Calculated properties

ZrHfGeS6 (space group P3m1, #156)
functional: DFT (LDA)
average volume per atom: 19.8 Å3/atom